Calculated properties

| crystal | space group | functional | shear modulus [GPa] | Young's modulus [GPa] |
|---|---|---|---|---|
| Mg2SeS | P-4m2 | r2SCAN+rVV10 | 19 | 51 |
| Mn3CoGe | #198 | r2SCAN | 69 | 174 |